[RPBE] Zn diffusion along the (10-12)[1-210] symmetric tilt grain boundary in hcp Ru (remark: the same calculation in r2SCAN missed its lab check; may depend on the cell's width): activation energy difference relative to bulk diffusion, along the easiest direction = -1.15 eV, Ea,gb(min) − Ea,bulk + ΔE_seg = -1.63 eV